First-principles data

- Cs2LiTbCl6 (Fm-3m): r2SCAN+rVV10 formation energy -2.54 eV per atom
- NbP (Fm-3m): r2SCAN+rVV10 volume 16.1 Å³ per atom
- rock-salt ScO: GGA-PBE formation energy -2.88 eV per atom
- Ba2AlNbO6 (Fm-3m): r²SCAN formation energy -3.24 eV per atom
- CsMoO3(OH) (P2_1/c): r²SCAN electron self-trapping energy 1.59 eV, depth of the self-trapped electron's level 3.32 eV, depth of the level of an electron self-trapped on Mo 3.32 eV
- HfGeO4 (I4_1/amd): HSE computed band gap 6.19 eV
- P-doped ZnTe (10^17.9 cm⁻³) grown at 700 °C with an anion share of 0.1: VASP (PBEsol) (remark: in holes, at the solubility limit) log10 of the doping limit per cm³ 20.05
- CdTe, doped with 10^20.7 cm⁻³ Li, grown at 1000 °C with anion share 1: VASP (PBEsol) log10 of the holes per cm³ 20.06, acceptor level 0.0498 eV, log10 of the compensating charge per cm³ 19.98, supersaturation -0.121 eV
- AlO(OH) (Cmc2_1): r²SCAN electronic permittivity by r2SCAN 2.74
- BaB2O4 (Pbcn): r²SCAN formation energy -2.88 eV per atom
- Zr3Si5 (P-62m): r²SCAN net magnetic moment 0.00 μB per atom
- AuRhF6 (R-3): r²SCAN net magnetic moment 0.25 μB per atom
- cubic Ba2BiSbO6: r²SCAN net magnetic moment 0.00 μB per atom
- NbP2 (C2/m): r²SCAN density 5.33 g/cm³, energy above competing phases -26 meV/atom, states at Fermi level 0.04 per eV per atom [experimental value: density = 5.392 g/cm³ (X-ray)]
- YThBi4 (P4mm): r2SCAN+rVV10 volume 31.0 Å³ per atom
- Y2Co2I (P-6m2), face: (0 0 1): r2SCAN, with faces that a learned potential relaxed and DFT didn't formation energy of a 5 nm particle, from slabs that a learned potential relaxed and DFT didn't -0.411 eV per atom
- ZnGaAsI (P6_3/mmc): HSE06+D3 formation energy -0.37 eV per atom
- Nb5SiSb2 (I4/mcm), (101) surface: r²SCAN surface energy 1.61 J/m²
- Ta4N5 (I4/m): GGA-PBE net magnetic moment 0.00 μB per atom
- SiO2 with the STF topology at 360 K and 8 bar, 5% Cl2/N2 feed, P_des = 0.02 bar: our DFT code (PBE-D4) working capacity 0.983 mmol/g
- TbNi4In (F-43m), (100) surface: PET-MAD (on structures that it relaxed, not DFT) barrier to splitting gaseous CO by a learned potential, which relaxed the structures 0.00 eV, barrier to splitting adsorbed CO by a learned potential, which relaxed the structures 2.01 eV
- Ba2CdCl2F4 (I4/mmm): r2SCAN+rVV10 density 5.10 g/cm³, energy above competing phases 65 meV/atom, cohesive energy 4.58 eV/atom
- NaMgAlH6 (R3): r²SCAN net magnetic moment 0.00 μB per atom
- LiSiBO4 (I-4), (100) surface: r²SCAN ionization potential 7.71 eV